Simulation summary

| Formula | Symmetry | Theory | Remark | Result |
|---|---|---|---|---|
| Mo3Te2SSe3 | Cm | r²SCAN+rVV10 | - | directionally averaged hole effective mass (harmonic mean) 1.107 m0; highest Γ-point phonon frequency of the simulation cell 392.5 cm⁻¹; ΔE_mix vs. Cm MoSSe and Cm MoTeSe -0.570 meV atom⁻¹ |
| TiSi3C4 | Amm2 | MVS | doubtful | directionally averaged hole effective mass (harmonic mean) 1.996 m0 |
| PtBr3I | C2/m | r²SCAN+D3(BJ) | - | directionally averaged hole effective mass (harmonic mean) 1.571 m0; Voigt–Reuss–Hill shear modulus 12.50 GPa; modulus of elasticity (Hill average) 32.35 GPa; highest Γ-point phonon frequency of the simulation cell 221.2 cm⁻¹; Voigt-Reuss-Hill Poisson ratio ν_VRH 0.294 |
| Li2CuAs | F-43m | r²SCAN+D4 | - | directionally averaged hole effective mass (harmonic mean) 0.185 m0 |
| KNaZn2Sb2 | P-3m1 | DFT-PBEsol | - | directionally averaged hole effective mass (harmonic mean) 0.105 m0; Voigt–Reuss–Hill shear modulus 19.48 GPa; modulus of elasticity (Hill average) 47.13 GPa; elastic constant C11 98.80 GPa; elastic constant C12 30.82 GPa |
| ZnInAsTe | R3m | DFT-PBEsol | doubtful: the gap is so narrow that the bands may be inverted | directionally averaged hole effective mass (harmonic mean) 0.286 m0 |
| Cs2SeI4 | I4/mmm | DFT-PBEsol | doubtful | directionally averaged hole effective mass (harmonic mean) 4.110 m0 |
| Sr2CdPbS4 | P2/m | rev-vdW-DF2 | - | directionally averaged hole effective mass (harmonic mean) 0.566 m0 |
| Rb2SrOsO6 | Fm-3m | DFT-PBEsol | doubtful | directionally averaged hole effective mass (harmonic mean) 2.818 m0 |
| Ge3SeTe2 | P3m1 | DFT-PBEsol | doubtful | directionally averaged hole effective mass (harmonic mean) 0.087 m0 |
| B2NP | Pmc2_1 | DFT (r2SCAN) | - | directionally averaged hole effective mass (harmonic mean) 0.304 m0 |
| Ca3Sb2S4Te2 | R-3m | rVV10 | - | directionally averaged hole effective mass (harmonic mean) 0.554 m0; Voigt–Reuss–Hill shear modulus 25.11 GPa; modulus of elasticity (Hill average) 62.95 GPa; elastic constant C11 90.33 GPa; elastic constant C12 25.32 GPa |